[rev-vdW-DF2] α-cristobalite SiO2(101) with 4.9 single silanols per nm², band of the Si-O stretch of OH bonded to Si (mixed with the bend of OH bonded to Si; motion of the slab's own bonds; 7 modes per cell) at the reacting site before the step O-SiMe3* + BCl3 → O-BCl2* + SiMe3Cl (earlier: SiMe3(NMe2) binds at O-H and loses NMe2 as HNMe2), 1.6 nm² cell (remark: not checked against measurements): infrared intensity per cell for polarization perpendicular to the surface = 490 km/mol